Computed values

With r2SCAN+rVV10, we obtain for trimethylaluminium adsorbed on a full inhibitor layer of acetic acid (bound by AcOH → C2H3O2* + ½ H2; 7.4 per nm²) on bare tungsten(110) (surface cell area 1.48 nm²) a minimum Al(molecule)–O(inhibitor) distance of 1.94 Å, a precursor Al height above the top non-hydrogen atom of the undisturbed layer of 2.1 Å and a net molecular charge in the adsorbed state (Bader partitioning) of 0.02 e. With r2SCAN+rVV10, we obtain for isopropoxodimethylaluminium adsorbed on a full inhibitor layer of acetylacetone (enol) (bound by Hacac + OH* → C5H7O2* + H2O; 3.6 per nm²) on amorphous Al2O3 with 7.2 OH per nm² (1.11 nm² cell) (remark: one patch of a glass that a learned potential made; the slab has a lower form) a minimum Al(molecule)–O(inhibitor) distance of 1.87 Å, a precursor Al height above the top non-hydrogen atom of the undisturbed layer of 0.0 Å and a net molecular charge in the adsorbed state (Bader partitioning) of 0.04 e.